Simulation summary

* amorphous oxide with a metal composition of In:Ga:Zn = 10:1:1, Ga atom (with a share of the trapped electrons; neighbours O at 1.85, 1.90 and 1.94 Å; nearest metal Ga at 2.67 Å; 1.68 Å from the defect) at an O vacancy (charge 0; the missing O was bonded to 2 Ga and 1 Zn; nearest metals Ga at 1.5 Å, Ga at 1.7 Å, Zn at 2.1 Å, Ga at 3.2 Å and In at 3.5 Å): LAK on r2SCAN geometries (remark: such values missed their lab check; a learned potential made the glass; it may ionize in a larger cell) gallium-71 quadrupolar coupling C_Q 18.3 MHz, electric field gradient asymmetry parameter 0.69
* Si(001) with an overlayer of HfO2, Si atom (bonded to 4 Si at 2.34 to 2.62 Å; 0.6 Å from the defect's centre; 4.2 Å into the Si from the interface) at a Si vacancy (charge 0; 4.6 Å into the Si from the interface) in a stack: HSE06 (remark: one small model of the interface; atoms move off their sites; the defect has rebonded away from its first site) IAO partial charge on Si in the ground state 0.02 e